Calculated properties

Compound & Functional & Result \\
\hline
film of orthorhombic K$_2$S$_3$(110) on tetragonal SnO$_2$(100) & r²SCAN+rVV10 & work of separation 0.570 J/m2; smallest cross-interface atomic separation 2.46 Å; interfacial dipole shift -2.31 eV \\
Cr(110)/Mo-ended MoC(0001) (tungsten carbide structure) interface & r²SCAN+rVV10 & work of separation 4.61 J/m2; work of adhesion (lesser of the work of separation and twice the metal surface energy) 4.61 J/m2; Young–Dupré contact angle 62.0 degrees; interfacial distance 2.33 Å \\